Simulation summary

When the (110) surface of Co4NiRu [Amm2] (6.4 Å film) is calculated with HSE06, the density of states within about 0.2 eV of the Fermi level is 0.235 states/eV per atom, the spin polarisation near the Fermi level is -7.88 % and the largest spin moment on one atom is 2.295 μB.